r²SCAN gives rhombohedral Co2 Cu1 Hf2 Li1 Sn2 in R3m, rhombohedral a bulk elastic modulus of 146 GPa.
r2SCAN+rVV10 gives triclinic As4 Pt1 Se8 Tl2 in P-1, triclinic a ρ of 6.33 g cm⁻³ and an E_coh of 3.21 eV/atom.